Computed values

germanium disulphide (P4_12_12) by HSE06 -> calculated electronic band gap 2.91 eV; vs measured: GeS2 (phase not stated): band gap = 3.4 eV